DFT results

Co5Ru4 (space group I4/mmm)
functional: DFT (r2SCAN)
formation enthalpy: 0.19 eV per atom

C₈H₇BrS₂ (space group P1̄)
functional: rVV10
formation enthalpy: -0.06 eV per atom

Al2B2P3N (space group P3m1)
functional: DFT (PBEsol)
formation enthalpy: -0.48 eV per atom

ordered AgAl₀.₅Ga₀.₅STe (space group C2)
functional: DFT (PBEsol)
formation enthalpy: -0.41 eV per atom